r²SCAN run on monoclinic SrNb2O6 finished: electronic permittivity = 4.72, lowest optical vibration at Γ = 81 cm⁻¹, highest vibration at Γ, with the longitudinal shift = 889 cm⁻¹, mean frequency of the polar vibrations = 163 cm⁻¹
r²SCAN run on Ti(SCN)2Cl2 (P-1) finished: electronic permittivity = 4.51
r²SCAN run on NaBiF6 (R-3) finished: electronic permittivity = 2.15
r²SCAN run on Nd2TiO2Se3 (C2221) finished: electronic permittivity = 8.01, lowest optical vibration = 31 cm⁻¹, highest vibration at Γ, with the longitudinal shift = 597 cm⁻¹, largest principal refractive index = 3.05, largest principal Born charge of Ti = 6.42 e
r²SCAN run on NaTh2N3 (Immm) finished: electronic permittivity = 6.90
r²SCAN run on Tl2W2O7 (Amm2) finished: electronic permittivity = 5.40
HSE run on K2Mg(SeO3)2 (R-3m) finished: electronic permittivity = 2.75, lowest optical vibration at Γ = 65 cm⁻¹, highest vibration at Γ, with the longitudinal shift = 862 cm⁻¹
r²SCAN run on ZrNI (Cc) finished: electronic permittivity = 5.81
r²SCAN run on SnPO3F (Cc) finished: electronic permittivity = 2.72, lowest optical vibration at Γ = 20 cm⁻¹, highest vibration at Γ, with the longitudinal shift = 1212 cm⁻¹, mean frequency of the polar vibrations = 85 cm⁻¹
r²SCAN run on Lu2AgCuTe4 (P-4) finished: electronic permittivity = 10.34
r²SCAN run on NaMgPO4 (P2_1/c) finished: electronic permittivity = 2.20
r²SCAN run on Tl2PbW2O8 (R-3m) finished: electronic permittivity = 4.21
HSE run on xenotime YPO4 finished: electronic permittivity = 3.01, lowest optical vibration at Γ = 125 cm⁻¹, highest vibration at Γ, with the longitudinal shift = 1202 cm⁻¹
r²SCAN run on TaOI3 (C2/m) finished: electronic permittivity = 6.14
r²SCAN run on K3NaAu2As2 (C2/m) finished: electronic permittivity = 6.92
r²SCAN run on RhAsSe (P213) finished: electronic permittivity = 18.66
r²SCAN run on PbSi2O6 (C2) finished: electronic permittivity = 3.17, lowest optical vibration at Γ = 117 cm⁻¹, highest vibration at Γ, with the longitudinal shift = 1145 cm⁻¹
r²SCAN run on RbLiPb2Te3 (P-6m2) finished: electronic permittivity = 8.50
r²SCAN run on Pb2ZnO2I2 (C2/m) finished: electronic permittivity = 6.17
r²SCAN run on CsSbO3 (R-3) finished: electronic permittivity = 2.99, lowest optical vibration at Γ = 79 cm⁻¹, highest vibration at Γ, with the longitudinal shift = 657 cm⁻¹
r²SCAN run on Na3ScF6 (Fm-3m) finished: electronic permittivity = 1.93
r²SCAN run on La3O2NSe (R3m) finished: electronic permittivity = 6.01, lowest optical vibration at Γ = 71 cm⁻¹, highest vibration at Γ, with the longitudinal shift = 501 cm⁻¹
r²SCAN run on HfZrO4 (P2_12_12) finished: electronic permittivity = 4.54, lowest optical vibration at Γ = 112 cm⁻¹, highest vibration at Γ, with the longitudinal shift = 778 cm⁻¹, mean frequency of the polar vibrations = 236 cm⁻¹
r²SCAN run on ThPtGe (F-43m) finished: electronic permittivity = 24.45, lowest optical vibration at Γ = 104 cm⁻¹, top vibration frequency = 155 cm⁻¹
r²SCAN run on BaSn(BO3)2 (R-3) finished: electronic permittivity = 3.04, lowest optical vibration at Γ = 94 cm⁻¹, highest vibration at Γ, with the longitudinal shift = 1383 cm⁻¹
r²SCAN run on zircon-type SmVO4 finished: electronic permittivity = 3.95, lowest optical vibration = 87 cm⁻¹, highest vibration at Γ, with the longitudinal shift = 960 cm⁻¹, width of negative permittivity between 770 and 1250 cm⁻¹ = 113 cm⁻¹
r²SCAN run on CuNbCl6 (R-3) finished: electronic permittivity = 8.56, lowest optical vibration = 37 cm⁻¹, highest vibration at Γ, with the longitudinal shift = 360 cm⁻¹, frequency of Cu in step with its own copies = 76 cm⁻¹
r²SCAN run on BaSnF6 (R-3) finished: electronic permittivity = 2.33, lowest optical vibration at Γ = 97 cm⁻¹, highest vibration at Γ, with the longitudinal shift = 602 cm⁻¹
r²SCAN run on LiClO4 (Pna21) finished: electronic permittivity = 2.28, lowest optical vibration = 68 cm⁻¹, highest vibration at Γ, with the longitudinal shift = 1219 cm⁻¹, polar coupling factor 1/ε∞ − 1/ε0 = 0.280
r²SCAN run on WO3 (Pm-3m) finished: electronic permittivity = 7.84, lowest optical vibration at Γ = -306 cm⁻¹, highest vibration at Γ, with the longitudinal shift = 927 cm⁻¹; vs lab value: WO3 (P21/c): electronic permittivity 5 (300 K)
r²SCAN run on CsGaO2 (Cm) finished: electronic permittivity = 2.81, lowest optical vibration at Γ = 12 cm⁻¹, highest vibration at Γ, with the longitudinal shift = 847 cm⁻¹
GGA-PBEsol run on CaMgZr2N4 (R-3m) finished: electronic permittivity = 9.65, lowest optical vibration at Γ = 87 cm⁻¹, highest vibration at Γ, with the longitudinal shift = 631 cm⁻¹, static birefringence = 3.04, lowest polar vibration = 158 cm⁻¹